DFT results

Crystal & Symmetry & System & Functional & Remark & Result \\
\hline
ordered FrBr$_{0.4}$I$_{0.6}$(110) & C2/m & 15.2 Å thick film & HSE12 & - & computed VBM–CBM gap 4.53 eV \\
ilmenite-type MgGeO$_{3}$ & R$\bar{3}$ & tellurium atom occupying a magnesium lattice site, 1 in every 8 substituted & HSE06 & - & energy of substitution 9.39 eV \\
MgBeSi$_{2}$P$_{4}$ & I$\bar{4}$ & - & HSE06 & - & cell volume per atom 18.6 Å^3/atom \\
InBi$_{4}$Se$_{7}$ & P$\bar{3}$m1 & neutral selenium monovacancy (site 2 of 4), 36-site supercell & optPBE-vdW & - & density of states within about 0.4 eV of the Fermi energy 0.192 states/eV per atom \\
Cs$_{2}$NaTiCl$_{6}$ & - & (110)-oriented film, film thickness ~11 Å & SOGGA & - & density of states within about 0.2 eV of the Fermi energy 0.646 states/eV per atom; spin polarisation of the electronic states near the Fermi level 100 %; largest atomic spin magnetic moment 1.032 μB \\
BaMgAg$_{2}$In & I$\bar{4}$m2 & - & PET-MAD-S 1.6 (machine-learned potential) & - & Hill shear modulus 13.35 GPa; VRH-averaged elastic modulus E 36.56 GPa; elastic stiffness coefficient c$_{11}$ 60.69 GPa; elastic stiffness coefficient c$_{12}$ 35.83 GPa; elastic stiffness coefficient c$_{13}$ 42.74 GPa; elastic stiffness coefficient c$_{33}$ 57.12 GPa \\
Pt$_{3}$Zn$_{2}$(10$\bar{1}$1) & R$\bar{3}$m & 7.3 Å thick film & r2SCAN & - & vacuum work function 4.91 eV \\
LaIr$_{2}$B$_{2}$N & I4/mmm & lead atom occupying an iridium lattice site, 1 in every 10 substituted & HSEsol & - & density of states within about 0.4 eV of the Fermi energy 0.229 states/eV per atom \\
Ba$_{2}$Ag$_{3}$ZnAl$_{4}$ & P$\bar{4}$m2 & neutral antisite zinc on the aluminum sublattice (site 2 of 3), vs. pure elements, 40 atoms/cell & r2SCAN & - & formation energy 0.17 eV \\
Y$_{2}$PtCu$_{4}$Ga$_{3}$ & P$\bar{4}$m2 & zirconium atom occupying an yttrium lattice site, 1 in every 8 substituted & vdW-DF2 & doubtful: it includes the strain energy of another functional's geometry & energy of substitution 1.19 eV \\
Pt$_{7}$Ag$_{2}$(0001) & P$\bar{3}$1m & 20.7 Å thick film & HSE06 & doubtful: it includes the strain energy of another functional's geometry & surface energy 1.29 J/m^2 \\
Ti$_{4}$Ta$_{4}$W$_{3}$(110) & C2/m & 8.9 Å thick film & r2SCAN+SOC & doubtful: it includes the strain energy of another functional's geometry & surface energy 2.72 J/m^2 \\
Pt2Sn5 & - & (10-11) film, about 8 Å thick & HSE06 & - & computed VBM–CBM gap 0.00 eV \\
Hf2Zr3C2N3 & I4/mmm & (110) surface, 6.9 Å film & HSE12s & - & computed VBM–CBM gap 0.00 eV \\
AlB2-type TiB$_{2}$ & P6/mmm & indium atom occupying a titanium lattice site, 1 in every 8 substituted & vdW-DF-cx & doubtful: it includes the strain energy of another functional's geometry & energy of substitution 6.79 eV \\
ordered In$_{0.8}$Al$_{0.2}$P$_{0.2}$Sb$_{0.8}$(100) & Imm2 & 4.4 Å thick film & r2SCAN+SOC & doubtful: it includes the strain energy of another functional's geometry & surface energy 0.39 J/m^2 \\
Hf$_{5}$AlPb$_{2}$ & I4/mcm & - & PBEsol & - & elastic stiffness coefficient c$_{33}$ 198.6 GPa; elastic stiffness coefficient c$_{44}$ 44.77 GPa; Hill-averaged Poisson ratio 0.293; longitudinal sound speed in the polycrystalline material 3.840 km s⁻¹; transverse wave speed c$_{T}$ in a polycrystalline solid 2.077 km s⁻¹; Debye temperature from elastic constants 250.0 K \\
NaICl$_{2}$ & R$\bar{3}$m & neutral chlorine monovacancy, vs. pure elements, 28 atoms/cell & r2SCAN+D3(BJ) & doubtful: it includes the strain energy of another functional's geometry & formation energy 1.77 eV \\
ordered In$_{0.125}$Ga$_{0.875}$ & I4/mmm & - & PET-OMat-S (machine-learned potential) & doubtful: it relaxed to a cell whose proportions differ from the given one's by over 8% & Hill shear modulus 11.84 GPa; VRH-averaged elastic modulus E 32.70 GPa; elastic stiffness coefficient c$_{11}$ 94.77 GPa; elastic stiffness coefficient c$_{12}$ 55.87 GPa; elastic stiffness coefficient c$_{13}$ 9.72 GPa; elastic stiffness coefficient c$_{33}$ 83.66 GPa \\
MgNiIn$_{5}$ & P4/mmm & - & PBEsol & - & density of states within about 0.4 eV of the Fermi energy 0.433 states/eV per atom \\
Cu$_{9}$Al$_{4}$ & P$\bar{4}$3m & - & optB86b-vdW & - & density of states within about 0.4 eV of the Fermi energy 0.184 states/eV per atom \\
A15 Cr$_{3}$Ge & - & - & vdW-DF2 & - & density of states within about 0.4 eV of the Fermi energy 0.774 states/eV per atom \\
Ni10HgAu & C2/m & - & HSE06 & doubtful: the cell isn't fully relaxed & net magnetic moment μ 0.73 μB/atom \\
Ti$_{2}$CuPtAl$_{4}$ & P4/mmm & - & RPA@r2SCAN & - & enthalpy of mixing ΔH$_{mix}$ from the P4/mmm end members TiCuAl$_{2}$ and TiPtAl$_{2}$ -37.01 meV per atom \\